Computed values

rutile (titanium dioxide), Mo substituting for Ti, charge +1, spin 1/2, about Cs symmetry, nucleus: Mo with 6 O at 1.79 to 2.09 Å, part of the defect and with the most spin by HSE06 (remark: transition-metal guests' couplings missed their lab check; its structure isn't quite that of the measured centre; the orbital term is left out, and may be large) -> smallest-magnitude principal value of the ⁹⁵Mo hyperfine tensor 35.0 MHz, ⁹⁵Mo hyperfine A-tensor eigenvalue with the middle absolute value 45.8 MHz, largest-magnitude principal component of the molybdenum-95 hyperfine interaction 143 MHz, core contribution to the Fermi contact term of ⁹⁵Mo 18.5 MHz